Calculated properties

Pnma LaCrO3(001) on F-43m AlP(110) by r²SCAN+rVV10 → work of separation 1.93 J/m², shortest distance across 1.80 Å, interface dipole -1.64 eV
film of delafossite PtCoO2(01-12) on orthorhombic Cu2ZnSiS4(010) by r²SCAN+rVV10 → shortest distance across 2.31 Å, interface dipole 0.347 eV
Sc3CuSi2 (space group Pnma) by r2SCAN (remark: the crystal is unstable) → energy given off on taking up solid Ni 0.96 eV per Ni atom
CsLaCdSe3 (space group Cmcm) by r²SCAN+rVV10 → formation energy -1.7 eV per atom